compound, space group, case, theory, remark, result
amorphous In-Ga oxide (In:Ga = 2:1), -, "O atom (bonded to 3 In and 1 Ga; 3.58 Å from the defect) at an O vacancy (charge +2; the missing O was bonded to 1 In and 2 Ga; nearest metals Ga at 2.1 Å, Ga at 2.2 Å, In at 2.3 Å, Ga at 3.2 Å and In at 3.5 Å)", r2SCAN, such values missed their lab check; a learned potential made the glass, quadrupole coupling C_Q of ¹⁷O -3.42 MHz; field-gradient asymmetry η 0.68
amorphous In-Ga oxide (In:Ga = 1:5), -, "O atom (bonded to 2 In and 2 Ga; 3.66 Å from the defect) at an O vacancy with one H 2.2 Å away (charge -1; as H on metal; the missing O was bonded to 3 Ga; the metals nearest to the vacant site are Ga at 1.5 Å, Ga at 1.6 Å, Ga at 2.2 Å, In at 3.2 Å and Ga at 3.4 Å)", LAK on r2SCAN geometries, "such values missed their lab check; a learned potential made the glass; metals trap two of the electrons, and in HSE06 such forms are almost never as stable as charge +1", quadrupole coupling C_Q of ¹⁷O -1.86 MHz
MgAl2O4 spinel, Fd-3m, interstitial Fe, r2SCAN with HSE06 band edges, a lower state may be missing; less sure for a partly filled d or f shell; the host's gap may be too narrow, transition level above valence band (+2/+1) 4.77 eV; transition level below conduction band (+2/+1) 2.41 eV; transition level above valence band (+1/0) 6.23 eV; transition level below conduction band (+1/0) 0.96 eV; transition level above valence band (0/-1) 6.70 eV; transition level below conduction band (0/-1) 0.49 eV
MgO(100)-supported Bi_3 cluster (bare support), -, "most stable structure located, not reacted with the substrate", rev-vdW-DF2, the same calculation in r2SCAN+rVV10 missed its lab check; the flat form isn't level, binding energy per atom against isolated adatoms (positive if bound) 1.52 eV; energy to detach one atom as an isolated adatom 2.12 eV; binding energy per atom against free atoms (positive if bound) 2.04 eV
wurtzite GaN, P63mc, "Mn on Ga's site next to interstitial N, charge 0, spin 5/2, about C1 symmetry, nucleus: Mn with 5 N at 1.89 to 2.07 Å, part of the defect and with the most spin", HSE06, "not checked against measurements; a state with opposed spins is lower; not HSE06's ground state; the sign means little, as η is near 1", quadrupole coupling eQVzz/h of ⁵⁵Mn -27.3 MHz; field-gradient asymmetry η 0.99
Zr, "P6_3/mmc, #194", Os on Zr's site at the I2 stacking fault on (0001), r2SCAN, "not checked against measurements; a lower structure may be missing; may be too low, as whole planes slid", "segregation energy (on the site nearest the fault plane, negative if bound) 0.063 eV; segregation energy (on the lowest site near the fault, negative if bound) -0.255 eV"
the reaction SiClN(C(CH3)(NCH(CH3)2))(CH(CH3)2)* → SiN(C(CH3)(NCH(CH3)2))(CH(CH3)2)* + Cl* on Ni/Si-terminated NiSi(010) (axes b < a < c), -, -, r2SCAN+rVV10//rev-vdW-DF2, the same calculation in rev-vdW-DF2 missed its lab check, activation barrier from the adsorbed reactant 0.61 eV
"θ_O = 0.5 ML on Mo(110), threefold hollow sites, (2×1)", -, "band of the skeletal bend at N bonded to two C and two Mo (mixed with the antisymmetric Mo-N stretch of N bonded to two C and two Mo; the lower in wavenumber of 2 such; one mode per cell) at the reacting site after the step SiMe3(NMe2) → SiMe3* + NMe2*, cell covering 1.1 square nanometres", rev-vdW-DF2, not checked against measurements; the product may have lower forms, "infrared intensity (per cell, field normal to the surface) 0.0 km/mol"